First-principles data

According to r²SCAN, VSe (space group Pnma) has a ΔHf of -0.68 eV per atom.